PbCuF<sub>6</sub> (space group #2)
functional: r2SCAN+U
density: 5.84 g/cc
energy relative to competing phases: -15 meV per atom

NaDyTi<sub>2</sub>O<sub>6</sub>(130) surface (space group #44)
functional: r2SCAN+U
E<sub>surf</sub>: 1.08 J m⁻²